Simulation summary

Co3Pd in I4/mmm
functional: LDA+SOC
calculated VBM–CBM gap: 0.00 eV

α-diarsenic tritelluride in C2/m, As-site Cd (6-fold site), 1 in 12
functional: optB88-vdW
remark: doubtful: it includes the strain energy of another functional's geometry
substitutional energy: -0.34 eV

KTe (dipotassium ditelluride) in P63/mmc, (11-20) surface, 8.3 Å film
functional: DFT-HSE06
E_vac − E_CBM: 2.75 eV

2H-chromium disulfide, Cr-site Bi, 1 in 8
functional: DFT (LDA)
remark: doubtful: it includes the strain energy of another functional's geometry
substitutional energy: 7.44 eV

Bi2Sb2S3Se3, Sb-site P (6-fold site) in a sheet, 1 in 12
functional: DFT-PBEsol
remark: doubtful
E_vac − E_CBM: 4.57 eV

α-ditantalum carbide in P-3m1, Ta-site Sn, 1 in 18
functional: r²SCAN+SOC
substitutional energy: 3.72 eV

CaMgIn (10-10) surface in P-62m, 13.8 Å film
functional: SG4
remark: doubtful
DOS within ~0.2 eV of EF: 0.614 states/eV per atom

Ca2AlGeAs (010) surface in P21/m, 4.2 Å film
functional: DFT-HSE06
ionization potential: 3.66 eV

Sr3LaIn4 in P4/mmm
functional: DFT-r2SCAN
V/N: 32.8 Å³/atom

Pb3SnSe4, thin (110)-oriented layer, about 12 Å thick ({100} on the underlying cubic axes), with Cd for the outermost Sn
functional: DFT-r2SCAN
ionization potential: 4.15 eV

CuTa2O6 in P-1, (100) surface, 3.6 Å film
functional: PBEsol+DMFT
remark: not the ground state
largest long-lived d-shell local moment in the paramagnetic state: 0.852 μ_B
maximum instantaneous local moment of a d shell: 0.941 μ_B

Sc8Bi3AsTe4 in R-3m
functional: DFT-PBEsol
DOS within ~0.4 eV of EF: 0.512 states/eV per atom

Nb4AlC2As in P-6m2, neutral As-on-Nb antisite (site 2 of 2), 32-atom cell, from the pure elements
functional: SG4
ΔEf: 4.31 eV

SiSO in I212121
functional: MACE-MPA-0 (machine-learned potential)
remark: doubtful: the cell and its end members may not have kept one structure
mixing enthalpy with respect to I-42d SiS2 and I-42d SiO2: 129.9 meV per atom

MgPd2Ga in P4/mmm, Ga-site Li, 1 in 8
functional: HISS
remark: doubtful: it relaxed to a cell whose proportions differ from the given one's by over 8%
DOS within ~0.4 eV of EF: 0.290 states/eV per atom

Nb2Te3 (010) surface in C2/m, 7.3 Å film
functional: DFT-HSE06
work function: 4.68 eV

Sn3Ge2Si3 in P3m1, neutral Si-on-Ge antisite defect (next to 4 Si), 32-atom cell, from the pure elements
functional: DFT-r2SCAN
ΔEf: 0.09 eV

C40 tantalum digermanide
functional: TPSS
remark: doubtful: it includes the strain energy of another functional's geometry
enthalpy of formation: -0.31 eV/atom

Rb2K2AuBr2Cl in P2/m
functional: DFT-PBEsol
V/N: 36.8 Å³/atom

zinc-blende GaSb in F-43m, Te substituting for Ga, 1 in 16
functional: DFT-PBEsol
remark: doubtful: it includes the strain energy of another functional's geometry
substitutional energy: 2.04 eV

BaPdInSn2, thin (100)-oriented layer, about 10 Å thick (on the ordered crystal's own axes), with Ga for the outermost In
functional: PBEsol+DMFT
largest long-lived d-shell local moment in the paramagnetic state: 0.013 μ_B
maximum instantaneous local moment of a d shell: 0.647 μ_B
quasiparticle mass renormalisation: 1.002

MgCdZn2O4 (100) surface in I-4m2, 6.6 Å film
functional: DFT-r2SCAN
γ_surf: 0.73 J m⁻²

PtNiSi in P4/nmm, (100) surface, 12.4 Å film
functional: DFT-HSE06
remark: doubtful: it includes the strain energy of another functional's geometry
γ_surf: 2.03 J m⁻²

YAu4Sn in P4/mmm
functional: DFT-r2SCAN
lattice constant a: 3.707 Å
c: 8.964 Å
crystallographic density Dx: 13.42 g/cm³
mean nearest-neighbor separation: 2.976 Å
closest atom–atom distance: 2.969 Å